Calculated properties

Calculations on a surface O atom (bonded to Si, and to Hf of the adsorbate; 0.3 Å below the adsorbate-free surface's top heavy atom) beside the adsorbed product of the step O-HfI3* + H2O → O-HfI2(OH)* + HI (earlier: HfI4 binds at O-H and loses I as HI) on α-cristobalite SiO<sub>2</sub> (101) with silanol number α<sub>OH</sub> = 4.9 nm⁻² (single silanols) (adsorption density 0.61 nm⁻²) with PBEsol ΔSCF on r2SCAN+rVV10 geometries (remark: its lab check passed, but had no case like this; the product may have lower forms) yield a core-level O 1s binding energy (from the vacuum level of the adsorbate-free surface, calibrated to one measured line) of 537.25 eV and a core-level O 1s binding-energy shift (relative to the substrate's own line) of -0.69 eV.